Calculated properties

| crystal | space group | system | method | result |
|---|---|---|---|---|
| Rh7Ga8 | #221 | compare: mixture | BEEF-vdW against the same mixture | BEEF-vdW decomposition energy ΔEd (compound minus competing-phase mixture) 27 meV atom⁻¹ |
| KIn3Cl4 | #11 | (101)-oriented surface | r²SCAN+rVV10 | surface energy σ 0.31 J m-2 |